DFT results

formula; symmetry; functional; remark; result
trigonal NbPt3S8; P-3m1; BEEF-vdW; doubtful: it relaxed to a cell whose proportions differ from the given one's by over 8%; "stiffness matrix element C33 15.90 GPa; stiffness matrix element C44 3.60 GPa; Poisson's ratio (Hill) 0.299"
K2AgOBr; P4/mmm; DFT (r2SCAN); -; "stiffness matrix element C33 135.4 GPa; stiffness matrix element C44 13.46 GPa; Poisson's ratio (Hill) 0.265; longitudinal acoustic velocity (polycrystalline average) 3.898 km s⁻¹; transverse wave speed cT in a polycrystalline solid 2.205 km s⁻¹; Debye temperature from elastic constants 251.1 K"
Fr2AgCl5; P4/mmm; DFT (PBEsol); -; "stiffness matrix element C33 28.34 GPa; stiffness matrix element C44 8.41 GPa; Poisson's ratio (Hill) 0.254; longitudinal acoustic velocity (polycrystalline average) 2.142 km s⁻¹; transverse wave speed cT in a polycrystalline solid 1.231 km s⁻¹; Debye temperature from elastic constants 126.2 K"
tetragonal Au2Cu2SnSb; I4mm; DFT (PBEsol); -; "stiffness matrix element C33 166.2 GPa; stiffness matrix element C44 29.80 GPa; Poisson's ratio (Hill) 0.372; longitudinal acoustic velocity (polycrystalline average) 3.583 km s⁻¹; transverse wave speed cT in a polycrystalline solid 1.619 km s⁻¹; Debye temperature from elastic constants 207.3 K"
rhombohedral Zr2ZnGa3; R-3m; DFT (PBEsol); -; "stiffness matrix element C33 254.8 GPa; stiffness matrix element C44 87.95 GPa; direction-averaged Drude plasma frequency 2.468 eV; ωp (basal plane) 2.536 eV; free-carrier plasma energy in the c direction 2.327 eV; ρ × λ (directional average) 24.46 10⁻¹⁶ Ω m²"
tetragonal LaRhSiN; P4/nmm; hybrid DFT (HSE06); -; "stiffness matrix element C33 336.0 GPa; stiffness matrix element C44 81.62 GPa; Poisson's ratio (Hill) 0.279; longitudinal acoustic velocity (polycrystalline average) 6.151 km s⁻¹; transverse wave speed cT in a polycrystalline solid 3.407 km s⁻¹; Debye temperature from elastic constants 446.1 K"
tetragonal Ba4Hg; I4/m; hybrid DFT (HSE06); -; "stiffness matrix element C33 27.42 GPa; stiffness matrix element C44 8.11 GPa; Poisson's ratio (Hill) 0.268"
tetragonal Zn5S4Te; I-4; DFT (LDA); -; "stiffness matrix element C33 107.2 GPa; stiffness matrix element C44 47.40 GPa; Poisson's ratio (Hill) 0.308; longitudinal acoustic velocity (polycrystalline average) 5.104 km s⁻¹; transverse wave speed cT in a polycrystalline solid 2.689 km s⁻¹; Debye temperature from elastic constants 328.7 K"